[HSE06 with spin–orbit coupling] Ba2ZrTiS6 in R-3m, hole-type charge carriers: Seebeck coefficient at 600 K and a carrier concentration of 1e+18 cm⁻³ = 594 μV K⁻¹, Seebeck coefficient at 600 K and a carrier concentration of 1e+19 cm⁻³ = 412 μV K⁻¹, Seebeck coefficient at 600 K and a carrier concentration of 1e+20 cm⁻³ = 240 μV K⁻¹, Seebeck coefficient at 600 K and a carrier concentration of 1e+21 cm⁻³ = 120 μV K⁻¹
[r²SCAN with spin–orbit coupling] La3AlO6 in Cmc2_1, hole-type charge carriers: Seebeck coefficient at 600 K and a carrier concentration of 1e+18 cm⁻³ = 768 μV K⁻¹, Seebeck coefficient at 600 K and a carrier concentration of 1e+19 cm⁻³ = 569 μV K⁻¹, Seebeck coefficient at 600 K and a carrier concentration of 1e+20 cm⁻³ = 372 μV K⁻¹, Seebeck coefficient at 600 K and a carrier concentration of 1e+21 cm⁻³ = 181 μV K⁻¹
[r²SCAN with spin–orbit coupling] wurtzite-stannite Cu2HgGeS4 in Pmn21, electrons (remark: The undoped crystal's own electrons and holes change the coefficient by 10 μV/K or more up to 10¹⁸ per cm³ at 600 K and up to 10¹⁹ at 900 K, and the second set's often at heavier doping and lower temperature too. Those values hang on the gap, and on giving electrons and holes the same relaxation time. r2SCAN usually makes a gap too narrow. HSE06 gives these bands a gap of 1.18 eV): Seebeck coefficient at 600 K and a carrier concentration of 1e+18 cm⁻³ = -260 μV K⁻¹, Seebeck coefficient at 600 K and a carrier concentration of 1e+19 cm⁻³ = -141 μV K⁻¹, Seebeck coefficient at 600 K and a carrier concentration of 1e+20 cm⁻³ = -53 μV K⁻¹
[HSE06 with spin–orbit coupling] Cu2HgSnSeS3 in Cm, CB electrons: Seebeck coefficient at 600 K and a carrier concentration of 1e+18 cm⁻³ = -299 μV K⁻¹, Seebeck coefficient at 600 K and a carrier concentration of 1e+19 cm⁻³ = -135 μV K⁻¹, Seebeck coefficient at 600 K and a carrier concentration of 1e+20 cm⁻³ = -49 μV K⁻¹
[r²SCAN with spin–orbit coupling] Ca2TiO4 in I4/mmm, CB electrons: Seebeck coefficient at 600 K and a carrier concentration of 1e+18 cm⁻³ = -606 μV K⁻¹, Seebeck coefficient at 600 K and a carrier concentration of 1e+19 cm⁻³ = -407 μV K⁻¹, Seebeck coefficient at 600 K and a carrier concentration of 1e+20 cm⁻³ = -210 μV K⁻¹, Seebeck coefficient at 600 K and a carrier concentration of 1e+21 cm⁻³ = -44 μV K⁻¹
[HSE06 with spin–orbit coupling] Ba3CdTa2O9 in P-3m1, electrons: Seebeck coefficient at 600 K and a carrier concentration of 1e+18 cm⁻³ = -650 μV K⁻¹, Seebeck coefficient at 600 K and a carrier concentration of 1e+19 cm⁻³ = -453 μV K⁻¹, Seebeck coefficient at 600 K and a carrier concentration of 1e+20 cm⁻³ = -268 μV K⁻¹, Seebeck coefficient at 600 K and a carrier concentration of 1e+21 cm⁻³ = -139 μV K⁻¹
[r²SCAN with spin–orbit coupling] K2Mg(CO3)2 (potassium magnesium carbonate) in R-3m, CB electrons: Seebeck coefficient at 600 K and a carrier concentration of 1e+18 cm⁻³ = -601 μV K⁻¹, Seebeck coefficient at 600 K and a carrier concentration of 1e+19 cm⁻³ = -404 μV K⁻¹, Seebeck coefficient at 600 K and a carrier concentration of 1e+20 cm⁻³ = -213 μV K⁻¹, Seebeck coefficient at 600 K and a carrier concentration of 1e+21 cm⁻³ = -69 μV K⁻¹
[HSE06 with spin–orbit coupling] C6H12CaO14P2 in P-1, CB electrons: Seebeck coefficient at 600 K and a carrier concentration of 1e+18 cm⁻³ = -705 μV K⁻¹, Seebeck coefficient at 600 K and a carrier concentration of 1e+19 cm⁻³ = -507 μV K⁻¹, Seebeck coefficient at 600 K and a carrier concentration of 1e+20 cm⁻³ = -308 μV K⁻¹, Seebeck coefficient at 600 K and a carrier concentration of 1e+21 cm⁻³ = -108 μV K⁻¹
[r²SCAN with spin–orbit coupling] CaAgVO4 in Pnma, hole-type charge carriers: Seebeck coefficient at 600 K and a carrier concentration of 1e+18 cm⁻³ = 781 μV K⁻¹, Seebeck coefficient at 600 K and a carrier concentration of 1e+19 cm⁻³ = 583 μV K⁻¹, Seebeck coefficient at 600 K and a carrier concentration of 1e+20 cm⁻³ = 386 μV K⁻¹, Seebeck coefficient at 600 K and a carrier concentration of 1e+21 cm⁻³ = 193 μV K⁻¹
[r²SCAN with spin–orbit coupling] Ag2Hf(BO3)2 in C2/m, electrons: Seebeck coefficient at 600 K and a carrier concentration of 1e+18 cm⁻³ = -477 μV K⁻¹, Seebeck coefficient at 600 K and a carrier concentration of 1e+19 cm⁻³ = -282 μV K⁻¹, Seebeck coefficient at 600 K and a carrier concentration of 1e+20 cm⁻³ = -112 μV K⁻¹
[HSE06 with spin–orbit coupling] Mg3ZnSe4 in P-43m, CB electrons: Seebeck coefficient at 600 K and a carrier concentration of 1e+18 cm⁻³ = -372 μV K⁻¹, Seebeck coefficient at 600 K and a carrier concentration of 1e+19 cm⁻³ = -186 μV K⁻¹, Seebeck coefficient at 600 K and a carrier concentration of 1e+20 cm⁻³ = -58 μV K⁻¹
[HSE06 with spin–orbit coupling] Hf7ZrO16 in I-4m2, hole-type charge carriers: Seebeck coefficient at 600 K and a carrier concentration of 1e+18 cm⁻³ = 848 μV K⁻¹, Seebeck coefficient at 600 K and a carrier concentration of 1e+19 cm⁻³ = 650 μV K⁻¹, Seebeck coefficient at 600 K and a carrier concentration of 1e+20 cm⁻³ = 452 μV K⁻¹, Seebeck coefficient at 600 K and a carrier concentration of 1e+21 cm⁻³ = 259 μV K⁻¹